Calculated properties

RPBE//rev-vdW-DF2 predicts that CCCHCCC(a) → CHCCC(a) + C2(a) on the molybdenum (321) surface (remark: not checked against measurements) has a reaction energy (each species adsorbed separately) of -0.47 eV. rev-vdW-DF2//r2SCAN+rVV10 predicts that the reaction O-H* + HfCp(NMe2)3 → O-Hf(C5H5)(NMe2)2* + HNMe2 (HfCp(NMe2)3 = (cyclopentadienyl)tris(dimethylamido)hafnium) at a full inhibitor layer of trimethoxy(propyl)silane (bound by Si(nPr)(OMe)3 + H* → SiC5H13O2* + CH4O; 2.8 per nm²), less one molecule per cell, on a-SiO₂ with an OH site density of 4.1 sites/nm² (simulation cell cross-section 1.45 nm²) (remark: not checked against measurements; one patch of a glass that a learned potential made; the slab has a lower form) has a reaction energy (from the separated reactants to the separated products) of -0.43 eV. r2SCAN+rVV10//rev-vdW-DF2 gives the reaction Ru(Me-amd)2(CO)2* + O* → Ru(CH3NC(CH2)NCH3)(Me-amd)(CO)2* + OH* on Ru(10-11) (Me-amd: N,N'-dimethylacetamidinate) (remark: this method puts whole depositions too far uphill) a reaction energy (each species adsorbed separately) of -0.12 eV. RPBE//rev-vdW-DF2 gives the reaction Co(CH2CHCH2)* → Co* + CH2CHCH2* on Co/Si-terminated CoSi(100) precovered with 8.5 SiCl per nm² (cell cross-section 1.17 nm^2) (remark: this method puts whole depositions too far uphill; the layer rearranges into a higher form than its reference, and a lower one may exist; the program warned about an electronic state; an adsorbed state may be short-lived; the search may have missed a lower arrangement of the layer) a reaction energy (each species adsorbed separately) of -1.25 eV. optB88-vdW//rev-vdW-DF2 gives *WCl₆ + *SiI₃ → *WCl₅ + *SiClI₃ on Si-terminated tetragonal-phase WSi₂(112) (remark: this method puts whole depositions too far uphill; an adsorbate has partly split) a reaction energy (each species adsorbed separately) of -0.23 eV. r2SCAN+rVV10//rev-vdW-DF2 predicts that the reaction SiBr2N(CH3)2* → N(CH3)2* + SiBr2* on Si-terminated TiSi(210) (axes b < c < a) (remark: not checked against measurements) has a reaction energy (each species adsorbed separately) of 0.32 eV. rev-vdW-DF2 predicts that dissociation of adsorbed CH₃CH into CH₃C* and H* on Al-terminated θ-CuAl₂(001) (remark: not checked against measurements) has a reaction energy (each species adsorbed separately) of 0.38 eV. rev-vdW-DF2 gives the reaction Rh(CH2CHCCH2)(Cp)* → Rh(Cp)* + CH2CHCCH2* on Rh(211) (remark: this method puts whole depositions too far uphill) a reaction energy (each species adsorbed separately) of -0.17 eV.